Calculations on ordered Ga0.625Al0.375Se (P3m1) (under biaxial strain of +3% in the (0001) plane) with PBE+D3 yield a theoretical electronic band gap of 0.52 eV. Calculations on Zr2Rh4AlSb (R-3m) (-1% biaxial strain in the (0001) plane) with PBEsol yield a theoretical electronic band gap of 0.00 eV. With HSE06, we obtain for rock-salt SnTe (Fm-3m) (under biaxial strain of +1% in the (110) plane) a theoretical electronic band gap of 0.00 eV. In the lab, unstrained SnTe (Fm-3m) shows a band gap of 0.18 eV. Calculations on MgZnSi2O6 (Pmc21) with LDA yield a theoretical electronic band gap of 4.45 eV. Calculations on Pb2TiSnO6 (P4mm) (uniaxial [001] strain of +1%) with HSE03 yield a theoretical electronic band gap of 2.72 eV. Calculations on chalcopyrite CdSiAs2 with HSE06@PBE yield a theoretical electronic band gap of 1.28 eV. As measured, it has a band gap of 1.6 eV. With HSE06@PBE, we obtain for GeSiN2O (Cm) (-1% biaxial strain in the (001) plane) a theoretical electronic band gap of 5.28 eV. With GW (G₀W₀@PBEsol), we obtain for ordered RuGe0.75Sn0.25 (R3) (remark: doubtful: the step to a band edge, which was taken from another method's bands, may not hold here) a theoretical electronic band gap of 0.22 eV. Calculations on HfPtS4 (P2/m) with HSE06 yield a theoretical electronic band gap of 1.34 eV. With WC, we obtain for ordered Zr0.5Hf0.5O2 (P-4m2) a theoretical electronic band gap of 4.19 eV. Calculations on SnSi7 (P-43m) with HSE06 yield a theoretical electronic band gap of 0.77 eV. Calculations on ordered Si0.5Ge0.5 (Cm) with GFN1-xTB (tight binding) yield a theoretical electronic band gap of 0.15 eV. Experimentally, Si0.5Ge0.5 (alloy, amorphous) has an optical gap of 1.43 eV (film, hydrogenated a-Si,Ge:H, about 50 at.% Ge, magnetron sputtered, Tauc plot). With PBEsol0, we obtain for brookite TiO2 (Pbca) a theoretical electronic band gap of 4.50 eV. In experiments on it, the band gap is 3.2 eV (brookite, direct). With HSE06@PBE, we obtain for Rb2AgPO4 (P21/m) a theoretical electronic band gap of 3.97 eV. Calculations on PbGe2C (P3m1) (at 4 GPa) with SCAN yield a theoretical electronic band gap of 0.00 eV. Calculations on wurtzite InN (P63mc) with mBJ yield a theoretical electronic band gap of 0.71 eV. Experimentally, it has a band gap of 0.69 eV (wurtzite, 298 K). Calculations on HfCl3 (R-3) with rSCAN yield a theoretical electronic band gap of 0.00 eV. With PBE+D3(BJ), we obtain for a sheet of AsI3 (biaxial strain ε_∥ = +2%) a theoretical electronic band gap of 2.26 eV. With PBE+U, we obtain for ordered Si0.5Ge0.5O2 (Pmn21) a theoretical electronic band gap of 2.34 eV. Calculations on GeSi5 (I-4m2) with GW (G₀W₀@PBE) yield a theoretical electronic band gap of 1.06 eV. Calculations on wurtzite AlN (P63mc) with LDA yield a theoretical electronic band gap of 4.18 eV. As measured, AlN (P63mc) has a band gap of 6.2 eV (wurtzite, 300 K, direct). Calculations on hexagonal diamond Si (P63/mmc) with r2SCAN yield a theoretical electronic band gap of 0.62 eV. Experimentally, it has an optical gap of 1.2 eV (4H, single crystal). With rev-vdW-DF2, we obtain for TiSnS4 (C2/m) a theoretical electronic band gap of 0.00 eV. Calculations on K3TaNb2O9 (Cm) (-2% biaxial strain in the (100) plane) with HSE06@PBE yield a theoretical electronic band gap of 3.85 eV.